Task: estimate the r2SCAN-D4//ωB97X-D3(BJ) result for the gas-phase dissociative ionization e⁻ + Ru(CO)3(PH3) → Ru(CO)2(PH3)⁺ + CO + 2 e⁻ (remark: not checked against measurements).
Answer: thermochemical threshold energy at 0 K 8.96 eV

Task: estimate the r2SCAN-D4//ωB97X-D3(BJ) result for the gas-phase dissociative ionization e⁻ + RuMeCl → RuCl + CH3⁺ + 2 e⁻ (remark: not checked against measurements; a ground state's spin is unsure).
Answer: thermochemical threshold energy at 0 K 12.44 eV